Calculated properties

At the r²SCAN level, one added water molecule (whole or as two hydroxyls) in amorphous In-Ga oxide (In:Ga = 1:1) (charge 0, as two hydroxyls, with O bonded to In at 2.16 Å, In at 2.31 Å, In at 2.50 Å, and O bonded to Ga at 1.95 Å, In at 2.35 Å, In at 2.38 Å) (remark: a learned potential made the glass) shows a maximum harmonic wavenumber ν̃_max of the defect atoms, host held fixed of 3740 cm⁻¹ and an avg. Bader charge per atom of that O of -1.28 e.

According to r2SCAN ΔSCF on r2SCAN+rVV10 geometries, a Mo atom (bonded to 2 O and 2 Cl, and to 2 O of the surface) of intact adsorbed MoO2Cl2 on ZrO2(-111) (monoclinic, hydroxylated, bridging OH at 4.5 nm⁻²) (θ = 0.75 nm⁻²) (remark: its lab check passed, but had no case like this; its calibration, in a metal, may not carry over; a bond of the surface opens; less sure, as electrons probably drifted into a level that the hole pulls down; functionals disagree widely; less sure for a transition metal in a compound) has a Mo 3d5/2 binding energy (referenced to the vacuum level of the adsorbate-free surface, calibrated to one measured line) of 237.41 eV.